- Mg2InHf3Ir6 [Immm]: HSE06 formation enthalpy -0.9 eV per atom
- ZnSiN2 [P3m1], +0.75% uniaxial strain along [11-20]: MACE-MPA-0 (machine-learned potential) volume 11 A^3/atom